DFT results

| formula | symmetry | system | functional | surface energy [J m-2] |
|---|---|---|---|---|
| rhombohedral cadmium zinc selenide CdZn₄Se₅ (112̄0) | R3m | 6.1 Å film | PET-MAD-S 1.6+D3(BJ) (machine-learned potential) | 0.57 |